1. NiAs-type cobalt monoantimonide (P63/mmc, No. 194), tin at the antimony position, 1-in-16 replacement: r²SCAN lattice constant a 3.847 Å, lattice constant c 5.159 Å, mean distance from the doped site to its 6 nearest neighbours 2.604 Å, change in volume per atom 0.029 %
2. ZrSe3 (P21/m), sheet, 1 layer: LDA ionization potential 5.45 eV